Computed values

PBEsol gives As substituting for Sn in K2NbSnO6 in Fm-3m (1 in 4) an electronic density of states near the Fermi level (within about 0.4 eV) of 0.408 states/eV per atom.